Calculated properties

## amorphous TiO2 with 4.1 OH per nm², reaction O-H* + MoOCl4 → O-MoOCl3* + HCl, 1.46 nm² cell, gas at 10 Pa
transition-state theory on HSE06-D3(BJ)//r²SCAN+rVV10 results
remark: not checked against measurements; one patch of a glass that a learned potential made; with estimated vibrations
Arrhenius desorption energy E_des of the gaseous product, T = 250 °C: 0.39 eV
log10 of the desorption rate constant of the gaseous product in s⁻¹ at 250 °C: 12.2

## heavily doped GaAs (F-43m) with 1.56% substitution of Ga by Si ([Si] = 3.4×10²⁰ cm⁻³), periodic array of neutral dopants, at the undoped r2SCAN lattice, no spin-orbit coupling
LAK on r²SCAN geometries results
remark: the same calculation in HSE06 missed its lab check
calculated ΔE_g (undoped host, same electron density, jellium background): -0.004 eV